RuIrCo (Pmm2) by DFT-r2SCAN => net magnetic moment μ 0.75 Bohr magnetons per atom
ordered Ba0.25Sr0.5Ca0.25Zr0.5Ti0.5O3 (R3m) by DFT-PBEsol => V/N 13.1 Å3/atom
Ge2ZnO3 (P2_1/m), in the Sn2ZnO3 lattice by r2SCAN0 => calculated lowest direct band-gap energy E_dir 3.429 eV
In4GaAs3Bi2 (Imm2) by DFT-PBEsol => heat of formation 0.01 eV atom⁻¹